Calculated properties

crystal & symmetry & system & theory & result \\
\hline
In$_{3}$Ag$_{2}$Au$_{3}$ & #193 & $\mathrm{Cd_{Ag}}$ center, on 1 of 8 sublattice sites & LDA & density of states N(E) averaged over approximately E$_{F}$ ± 0.4 eV 0.296 states/eV per atom \\
Sc$_{2}$Te$_{3}$ & #2 & $\mathrm{Va_{Te}}^{0}$ center (5-fold site), Te-rich case, periodic cell with 30 atoms & PET-OMat-S (machine-learned potential) & formation enthalpy 3.12 eV \\